DFT results

Q: What does DFT (r2SCAN) give for InTi6O4N4 [P21/m]?
A: The average volume per atom is 12 Å³/atom.

Task: estimate the DFT (r2SCAN) result for Co₈Ge [#139].
Answer: highest magnetic moment on any atom 1.89 μ_B, net magnetization 1.65 T, absolute value of the spin polarization at EF 57 % and energy by which FM order is favored over the best competing order 221 meV per magnetic atom

Q: What does DFT (r2SCAN) give for Zr₅Cd₄SnB₈ [#160]?
A: The average volume per atom is 14 Å³/atom.

Q: What does DFT (r2SCAN) give for the (011̄8) facet of LiZr₂N₃ [#160]?
A: The surface energy is 1.3 J m-2.

Task: estimate the DFT (r2SCAN) result for Ni₃In₂Sb [#63].
Answer: mass per unit volume 8.52 g cm⁻³, formation energy ΔEcp relative to the most competing phases 70 meV atom⁻¹, E_coh 3.72 eV/atom and total DOS at the Fermi energy 0.47 per eV per atom

Task: estimate the DFT (r2SCAN) result for YAl₃C₃ [#61].
Answer: average volume per atom 13 Å³/atom

Task: estimate the hybrid DFT (HSE06) result for Kurrol's salt (sodium metaphosphate) [#14].
Answer: theoretical band gap 7.3 eV

Q: What does G0W0 with spin-orbit coupling give for Cd3SiO5 [P4/nmm]?
A: The theoretical band gap is 2.9 eV.